Within HSE06, a sheet of WMoS2Se2 is found to have an IP of 5.9 eV. Within PBE, Ba2 O6 Ru1 V1 (space group P4/mmm) (ε_[110] = +2%, uniaxial) is found to have a lattice parameter a of 4.072 Å, a length of lattice vector c of 7.848 Å, a D$_{calc}$ of 6.672 g/cm^3, an average nearest-neighbour interatomic distance of 2.143 Å, a shortest V–neighbor distance in the first coordination shell of 1.867 Å and a d$_{max}$ from V to its first coordination shell of 2.036 Å. Within HSE06@PBE, lanthanum oxyselenide (La$_2$O$_2$Se) (space group P$\bar{3}$m1) ((10$\bar{1}$0)-plane biaxial strain: -0.5%) is found to have a computed electronic band gap of 3.5 eV. Within PBEsol, ordered AlAs$_{0.5}$Sb$_{0.5}$ (space group P3m1) is found to have a computed electronic band gap of 0.2 eV.